DFT results

formula, symmetry, method, mean distance from the P site to its 3 nearest neighbours [Å]
SiGe2P4, P2_1/m, r2SCAN meta-GGA, 2.306